GdAg2In(111) slab (Fm-3m), a half layer of Ag termination above Gd and, on the other side, a half layer of Ag termination above In by r2SCAN → surface energy averaged over both terminations 1.18 J m-2, mean tensile surface stress averaged over in-plane directions 1.4 N/m
yttrium scandate(011) slab (Ibca), O termination above YO, from the bulk band edges by r2SCAN → EA 0.96 eV
ZrSnTe4 (Cmc21) by r2SCAN+rVV10 → exfoliation energy per unit area 21.3 meV/Å², exfoliation energy E_exf 83 meV per atom, monolayer ionization energy 4.90 eV
LaRhIn5(101) slab (P4/mmm), a half layer of La termination above In by r2SCAN → surface energy σ 1.01 J m-2
Cr3Si (Pm-3n), (110) surface, ending in Si over Cr by r2SCAN → work function φ 4.84 eV; vs measured: Cr3Si (phase not stated): work function 3.23 eV (1400 K, thermionic emission)
BaSrAu (P3m1) by r2SCAN+rVV10 → μ0M 0.017 T, electron spin polarisation at εF 16 %
MnIr2Te6(001) slab (C2/m), a half layer of Mn termination above Te by r2SCAN → surface energy σ 0.24 J m-2
Y2CuO4(111) slab (Cmce), a half layer of O termination above 2 Y, from the bulk band edges by r2SCAN → EA 4.14 eV
alpha-calcium fluoride, Cl_{F} by r2SCAN with HSE06 band edges → (2+/+) defect level above the top of the valence band 1.56 eV, (2+/+) defect level below the bottom of the conduction band 7.89 eV, (+/0) defect level above the top of the valence band 1.66 eV, donor ionization energy (+/0) 7.79 eV
LiMnVF6 (P42nm), (110) surface, ending in F over 2 F, from the bulk band edges by r2SCAN+U → ionization energy 7.24 eV
PZT 50/50 (R3m), P_{O}, site 9b at 0.18 0.82 0.8 by HSE06 (remark: further charges may be stable) → (3+/-) defect level above the top of the valence band 2.40 eV, (3+/-) defect level below the bottom of the conduction band 1.50 eV
Zr3CoNiIrAl3 (P-6), (11-20) surface, ending in Al over Zr by r2SCAN → work function φ 3.76 eV